Computed values

bismuth antimonide (R3m) by DFT-PBEsol -> alloy formation energy referenced to the R-3m phases of bismuth and antimony -5.449 meV atom⁻¹